DFT results

Calculations on Co2NiGaN (space group P4/mmm) with HSE06 yield a calculated energy gap of 0.00 eV. With r²SCAN+rVV10, we obtain for Tl2NpI2Br4 (space group C2/m) a calculated energy gap of 1.49 eV. With r²SCAN, we obtain for LaY4S6 (space group Cmcm) a calculated energy gap of 0.00 eV. With HSE06, we obtain for Bi2GaAlO6 (space group P2_1/c) a calculated energy gap of 3.72 eV.